Q: What does DFT-r2SCAN give for ScAmSe3 (Cmcm)?
A: The electric field gradient Vzz at Sc is -1.48 ×10²¹ V/m², the EFG asymmetry parameter η at the Sc site is 0.31, the magnitude of the Sc quadrupole coupling constant is 7.89 MHz and the highest Sc NQR frequency is 1.67 MHz.